DFT results

We ran SevenNet-0 (machine-learned potential) on Br$_2$N$_2$Sr$_2$Ti (space group I4/mmm) (remark: doubtful: it relaxed to a cell whose proportions differ from the given one's by over 8%) and found that its frequency of the lowest Γ-point optical mode (negative values denote imaginary frequencies) is -390.0 cm⁻¹. We ran PBE on rock-salt HfN (space group Fm-3m) (-2% uniaxial strain along [001]) and found that its frequency of the lowest Γ-point optical mode (negative values denote imaginary frequencies) is 477.0 cm⁻¹. We ran PBEsol on a freestanding sheet of SnZnTe$_2$ (tin zinc telluride) (biaxially strained in plane by +1.5%) and found that its frequency of the lowest Γ-point optical mode (negative values denote imaginary frequencies) is 25.75 cm⁻¹. We ran MACE-MPA-0 (machine-learned potential) on CrZr$_3$N$_4$ (chromium zirconium nitride) (space group R$\bar{3}$m) and found that its frequency of the lowest Γ-point optical mode (negative values denote imaginary frequencies) is 97.33 cm⁻¹. When Mg2AuAg (space group Fm-3m) is calculated with PBE (remark: doubtful), the frequency of the lowest Γ-point optical mode (negative values denote imaginary frequencies) is 71.91 cm⁻¹. We ran MACE-MPA-0 (machine-learned potential) on SrBi2O6 (space group P-31m) (+3% uniaxial strain along [0001]) and found that its frequency of the lowest Γ-point optical mode (negative values denote imaginary frequencies) is 80.35 cm⁻¹. We ran SevenNet-0 (machine-learned potential) on Sr$_2$HfTiO$_6$ (strontium hafnium titanium oxide) (space group Amm2) and found that its frequency of the lowest Γ-point optical mode (negative values denote imaginary frequencies) is 69.04 cm⁻¹. When intermetallic RuCo$_2$Ni (space group P4/mmm) is calculated with MACE-MPA-0 (machine-learned potential), the frequency of the lowest Γ-point optical mode (negative values denote imaginary frequencies) is 147.3 cm⁻¹.